Computed values

Q: What does B3LYP give for SnGeTi2O8 in P3 (remark: doubtful: it includes the strain energy of another functional's geometry)?
A: The energy of mixing from GeTiO4 and SnTiO4 in the P312 structure is 1.327 meV/atom.